DFT results

orthorhombic ordered Cd₀.₂Hg₀.₄Zn₀.₄S [Imm2] by Stillinger-Weber (force field) => Hill shear modulus 27.95 GPa, E_Hill 74.33 GPa, Poisson's ratio (Hill) 0.330, longitudinal sound velocity v_l (polycrystalline) 4.340 km/s, polycrystalline transverse sound velocity 2.187 km/s, elastic Debye temperature θ_D 257.2 K